First-principles data

YSc2GaN4 (space group R-3m, #166) by DFT-r2SCAN -> me* 0.35 m0